Crystal & Symmetry & Method & Result \\
\hline
La3O8PbV & No. 63 & r²SCAN & mean on site force constant (Pb) 151 N/m; mean on site force constant (La) 191 N/m; mean on site force constant (V) 772 N/m; mean on site force constant (O) 169 N/m \\
lead palladium oxide & No. 74 & r²SCAN & mean on site force constant (Pb) 133 N/m; mean on site force constant (Pd) 307 N/m; mean on site force constant (O) 184 N/m \\
quartz-type BPO4 & P3121 & r²SCAN & mean on site force constant (B) 477 N/m; mean on site force constant (P) 1081 N/m; mean on site force constant (O) 452 N/m \\
F6NaNiTl & No. 163 & r2SCAN+U & mean on site force constant (Na) 49 N/m; mean on site force constant (Tl) 296 N/m; mean on site force constant (Ni) 243 N/m; mean on site force constant (F) 104 N/m \\
Ti8C5 & R-3m & r²SCAN & mean on site force constant (Ti) 245 N/m; mean on site force constant (C) 250 N/m \\
CaGaMnO5Sr & No. 5 & r2SCAN+U & mean on site force constant (Sr) 134 N/m; mean on site force constant (Ca) 125 N/m; mean on site force constant (Mn) 313 N/m; mean on site force constant (Ga) 365 N/m; mean on site force constant (O) 186 N/m \\
CrFeMgO4 & No. 74 & r2SCAN+U & mean on site force constant (Mg) 194 N/m; mean on site force constant (Fe) 249 N/m; mean on site force constant (Cr) 361 N/m; mean on site force constant (O) 219 N/m \\
double perovskite MnMoO6Sr2 & No. 14 & r2SCAN+U & mean on site force constant (Sr) 104 N/m; mean on site force constant (Mn) 142 N/m; mean on site force constant (Mo) 524 N/m; mean on site force constant (O) 174 N/m \\
rubidium dodecahydro-closo-dodecaborate & No. 202 & r²SCAN & mean on site force constant (Rb) 25 N/m; mean on site force constant (B) 445 N/m; mean on site force constant (H) 151 N/m \\
CdGaSSb & No. 160 & r2SCAN+rVV10 & mean on site force constant (Cd) 80 N/m; mean on site force constant (Ga) 153 N/m; mean on site force constant (Sb) 161 N/m; mean on site force constant (S) 118 N/m \\
BiSiF7 & P21 & r²SCAN & mean on site force constant (Bi) 206 N/m; mean on site force constant (Si) 598 N/m; mean on site force constant (F) 160 N/m \\
manganese iron cyclotetraphosphate & No. 15 & r2SCAN+U & mean on site force constant (Mn) 138 N/m; mean on site force constant (Fe) 171 N/m; mean on site force constant (P) 1034 N/m; mean on site force constant (O) 391 N/m \\
MgSe2Zn & No. 8 & r2SCAN+rVV10 & mean on site force constant (Mg) 104 N/m; mean on site force constant (Zn) 97 N/m; mean on site force constant (Se) 128 N/m \\
PbS3Zr & No. 62 & r²SCAN & mean on site force constant (Pb) 68 N/m; mean on site force constant (Zr) 154 N/m; mean on site force constant (S) 109 N/m \\
BaCu9Si4 & No. 140 & r²SCAN & mean on site force constant (Ba) 124 N/m; mean on site force constant (Cu) 111 N/m; mean on site force constant (Si) 125 N/m \\
double perovskite LiNd2O6Os & - & r²SCAN & mean on site force constant (Li) 49 N/m; mean on site force constant (Nd) 200 N/m; mean on site force constant (Os) 656 N/m; mean on site force constant (O) 190 N/m \\